Computed values

crystal	symmetry	case	functional	result
CaGaSb2	Pmc21	-	r2SCAN meta-GGA	energy of formation -0.57 eV/atom
Zn3(PO4)2	Fdd2	-	r2SCAN meta-GGA	net moment 0.00 μB/atom
AgCu2AsO4	C2/c	-	r²SCAN+rVV10	net moment 0.00 μB/atom
ZnWSiN4	Cmcm	-	r2SCAN meta-GGA	volume 10.4 Å³/atom
CuGa<sub>2</sub>Mn<sub>3</sub>	P-3m1	(10-13) surface	r2SCAN meta-GGA	surface energy 1.34 J/m2
Al<sub>2</sub>Mo<sub>4</sub>O<sub>9</sub>	P-3c1	-	r²SCAN+U	density 5.99 g/cm³; energy above competing phases 29 meV/atom
TiTaN	P3m1	-	r2SCAN meta-GGA	shear modulus 133 GPa; Young's modulus 339 GPa
BaMnN<sub>3</sub>Ta	P2<sub>1</sub>	-	r2SCAN meta-GGA	volume 16.4 Å³/atom